gas-phase dissociative electron attachment e⁻ + Ru(acac)2(cod) → Ru(acac)(cod)⁻ + acac, acac: acetylacetonato, cod: 1,5-cyclooctadiene by ωB97M-V//ωB97X-D3(BJ) (remark: not checked against measurements) => 0 K thermochemical threshold energy 1.92 eV
gas-phase ion-pair formation e⁻ + SiF(NMe2)3 → SiF(NMe2)2⁻ + NMe2⁺ (rearranged) + e⁻ by B2GP-PLYP-D3(BJ)//ωB97X-D3(BJ) (remark: not checked against measurements) => 0 K thermochemical threshold energy 8.84 eV
the gas-phase dissociative ionization e⁻ + CrO2(NEtMe)2 → CrO(NEtMe)2 + O⁺ + 2 e⁻ by PBE0-D3(BJ)//ωB97X-D3(BJ) (remark: not checked against measurements; the double hybrid and the other functionals disagree) => 0 K thermochemical threshold energy 18.50 eV
gas-phase dissociative electron attachment e⁻ + InMe2(iPr-amd) → InMe(iPr-amd)⁻ + CH3, iPr-amd: N,N'-diisopropylacetamidinato by r²SCAN-D4//ωB97X-D3(BJ) (remark: not checked against measurements) => 0 K thermochemical threshold energy 1.30 eV